{"compound": "monoclinic C6H20N2O8P2", "space_group": "P21/c", "method": "r2SCAN+rVV10", "electron density-of-states effective mass [m₀]": 1.9, "conduction band effective density of states Nc at 300 K [cm^-3]": 6.4e+19, "energy difference between the first and second conduction bands [eV]": 0.07, "effective mass of holes [m₀]": 7.5, "hole DOS effective mass [m₀]": 12, "valence-band effective DOS at 300 K [cm^-3]": 9.9e+20}
{"compound": "C4H9N", "space_group": "P21/c", "method": "r2SCAN+rVV10", "electron density-of-states effective mass [m₀]": 1.3, "conduction band effective density of states Nc at 300 K [cm^-3]": 3.5e+19, "energy difference between the first and second conduction bands [eV]": 0.71, "effective mass of holes [m₀]": 3.4, "hole DOS effective mass [m₀]": 5.1, "valence-band effective DOS at 300 K [cm^-3]": 2.9e+20}